{"compound": "C8H16Ba2O14", "space_group": "P-1", "method": "r2SCAN+rVV10", "barium electric field gradient (V_zz) [×10²¹ V/m²]": -3.66, "EFG asymmetry parameter η at the Ba site": 0.56, "magnitude of e²qQ/h at the Ba site [MHz]": 20.9, "highest ν_NQR(Ba) [MHz]": 11.0}
{"compound": "Cl4 Mn1 Zn1", "space_group": "P2/m", "method": "r2SCAN+U+rVV10", "zinc electric field gradient (V_zz) [×10²¹ V/m²]": 0.69, "EFG asymmetry parameter η at the Zn site": 0.17, "magnitude of e²qQ/h at the Zn site [MHz]": 2.04, "highest ν_NQR(Zn) [MHz]": 0.607, "manganese electric field gradient (V_zz) [×10²¹ V/m²]": 0.93, "EFG asymmetry parameter η at the Mn site": 0.46}
{"compound": "La3 Mg1 N3", "space_group": "P4/mmm", "method": "r²SCAN", "magnesium electric field gradient (V_zz) [×10²¹ V/m²]": -3.23, "EFG asymmetry parameter η at the Mg site": 0.00, "magnitude of e²qQ/h at the Mg site [MHz]": 15.5, "highest ν_NQR(Mg) [MHz]": 4.66}
{"compound": "Al13 Mn4 Si4", "space_group": "F-43m", "method": "r²SCAN", "manganese electric field gradient (V_zz) [×10²¹ V/m²]": -1.60, "EFG asymmetry parameter η at the Mn site": 0.36, "magnitude of e²qQ/h at the Mn site [MHz]": 12.8, "highest ν_NQR(Mn) [MHz]": 3.75, "silicon electric field gradient (V_zz) [×10²¹ V/m²]": -6.01, "EFG asymmetry parameter η at the Si site": 0.06}